formula, symmetry, system, theory, result
TaLuN2O, "Pmc21, orthorhombic", -, DFT (PBEsol), lowest optical phonon at the zone centre (negative if imaginary) 73.22 cm⁻¹; mean electronic relative permittivity 8.781; long-wavelength refractive index (mean over directions) 2.963
W3Te4, "P63/m, hexagonal", uniaxial strain ∥ [1-100]: +3%, hybrid DFT (HSE06), lowest optical phonon at the zone centre (negative if imaginary) 38.79 cm⁻¹